Computed values

compound & symmetry & system & functional & remark & result \\
\hline
GaB$_{4}$N$_{3}$As$_{2}$ & Cm & - & GFN1-xTB (tight binding) & doubtful: it relaxed to a cell whose proportions differ from the given one's by over 8% & hole mass (harmonic mean over directions) 0.815 m_e \\
MoO$_{3}$ & - & free-standing 2D crystal, biaxial strain ε$_{∥}$ = +0.75% & DFT-PBEsol & - & hole mass (harmonic mean over directions) 1.196 m_e; energy relative to the unstrained cell 0.614 meV/atom \\
ordered W$_{0.5}$Mo$_{0.5}$O$_{3}$ & Pmm2 & +1.5% (010) biaxial strain, out-of-plane dimension fixed & DFT-PBE & doubtful: the gap is so narrow that the bands may be inverted & hole mass (harmonic mean over directions) 1.762 m_e \\
Ga5AlN6 & Cm & - & DFT-PBE & - & hole mass (harmonic mean over directions) 0.447 m_e; shear modulus (Hill average) 106.5 GPa; Young's modulus (Hill average) 265.9 GPa; Poisson's ratio (Hill average) 0.248; Vickers hardness (empirical estimate) 16.08 GPa \\